Simulation summary

crystal & space group & case & method & remark & result \\
\hline
Ga2B4As3Sb3 & P3m1 & - & MN15-L & doubtful & electron band mass 0.33 m_e \\
CrV2MoN4 & P-3m1 & (0001)-plane biaxial strain: +2% & PBEsol+DMFT & - & largest lasting magnetic moment of any d shell in the paramagnetic regime 0.873 μ_B; largest instantaneous d-shell magnetic moment 2.067 μ_B; quasiparticle mass enhancement factor m*/m_b 1.671 \\